When CaCl2-type platinum(IV) oxide (temperature: 600) is calculated with scattering in proportion to the density of states in r²SCAN, the Seebeck coefficient S at 600 K and zero doping for a scattering rate proportional to the density of states is 45 μV K⁻¹.